tetragonal Mg₂HfZrRh₄ (P4/mmm, tetragonal) was studied in r²SCAN, where its unit-cell edge length a equals 4.487 Å and its unit-cell edge length c equals 6.351 Å.

Within r²SCAN, Ni incorporated on the Ag sublattice in trigonal Ag₂Zn₇ (P3̄1m, trigonal) (1/6 substitution) is found to have a unit-cell edge length a of 4.797 Å, a unit-cell edge length c of 6.561 Å, a ⟨d⟩ from the doped site to its 12 NNs of 2.680 Å and a per-atom volume change ΔV/V_0 of -2.172 %.